DFT results

| Formula | Case | Functional | Remark | Total electron impact ionisation cross-section at 50 eV [Å²] | Total electron impact ionisation cross-section at 70 eV [Å²] | Total electron impact ionisation cross-section at 100 eV [Å²] | Total electron impact ionisation cross-section at 200 eV [Å²] | Total electron impact ionisation cross-section at 500 eV [Å²] | Total electron impact ionisation cross-section at 1000 eV [Å²] |
|---|---|---|---|---|---|---|---|---|---|
| gaseous 4-MeOC6H4NH2 | name: 4-methoxyaniline | binary-encounter-Bethe (BEB) theory on Hartree-Fock orbitals with an ωB97M-V threshold | not checked against measurements | 17.4 | 18.7 | 18.4 | 14.9 | 8.83 | 5.38 |
| gaseous MoO(NH2)2 | name: diamidooxomolybdenum | binary-encounter-Bethe (BEB) theory on Hartree-Fock orbitals with an ωB97M-V threshold | not checked against measurements; Hartree-Fock's electronic state may differ from DFT's; a ground state's spin is unsure | 10.5 | 11.3 | 11.2 | 9.18 | 5.55 | 3.40 |
| gaseous Sc(NH2) | name: amidoscandium | binary-encounter-Bethe (BEB) theory on Hartree-Fock orbitals with an ωB97M-V threshold | not checked against measurements; its ionization threshold is unsure; Hartree-Fock's electronic state may differ from DFT's | 7.82 | 7.72 | 7.20 | 5.48 | 3.16 | 1.90 |
| gaseous Ru(dmbd) | name: (2,3-dimethylbutadiene)ruthenium | binary-encounter-Bethe (BEB) theory on Hartree-Fock orbitals with an ωB97M-V threshold | not checked against measurements; Hartree-Fock's electronic state may differ from DFT's | 23.3 | 24.2 | 23.2 | 18.2 | 10.6 | 6.43 |
| gaseous Au(C2H4) | name: (ethylene)gold | binary-encounter-Bethe (BEB) theory on Hartree-Fock orbitals with an ωB97M-V threshold | not checked against measurements; Hartree-Fock's electronic state may differ from DFT's | 10.9 | 11.4 | 11.1 | 8.95 | 5.35 | 3.27 |
| gaseous BH(OEt) | name: ethoxohydridoboron | binary-encounter-Bethe (BEB) theory on Hartree-Fock orbitals with an ωB97M-V threshold | not checked against measurements | 8.18 | 8.82 | 8.70 | 7.02 | 4.17 | 2.54 |
| gaseous Rh(acac)(C2H4) | name: (acetylacetonato)(ethylene)rhodium | binary-encounter-Bethe (BEB) theory on Hartree-Fock orbitals with an ωB97M-V threshold | not checked against measurements; Hartree-Fock's electronic state may differ from DFT's | 23.3 | 25.1 | 24.9 | 20.4 | 12.3 | 7.50 |
| gaseous Al(SiMe3)Cl | name: chloro(trimethylsilyl)aluminium | binary-encounter-Bethe (BEB) theory on Hartree-Fock orbitals with an ωB97M-V threshold | not checked against measurements | 18.2 | 18.7 | 17.6 | 13.4 | 7.56 | 4.52 |
| gaseous SiMe3 | name: trimethylsilyl radical | binary-encounter-Bethe (BEB) theory on Hartree-Fock orbitals with an ωB97M-V threshold | not checked against measurements | 12.1 | 12.5 | 11.9 | 9.16 | 5.23 | 3.13 |
| gaseous GeMe2I | name: iododimethylgermanium | binary-encounter-Bethe (BEB) theory on Hartree-Fock orbitals with an ωB97M-V threshold | not checked against measurements | 14.6 | 14.7 | 13.7 | 10.2 | 5.68 | 3.38 |
| gaseous GaCpMe | name: (cyclopentadienyl)(methyl)gallium | binary-encounter-Bethe (BEB) theory on Hartree-Fock orbitals with an ωB97M-V threshold | not checked against measurements | 16.6 | 17.3 | 16.7 | 13.2 | 7.89 | 4.86 |
| gaseous In(NMe3) | name: (trimethylamine)indium | binary-encounter-Bethe (BEB) theory on Hartree-Fock orbitals with an ωB97M-V threshold | not checked against measurements | 15.3 | 15.8 | 15.1 | 11.9 | 7.05 | 4.31 |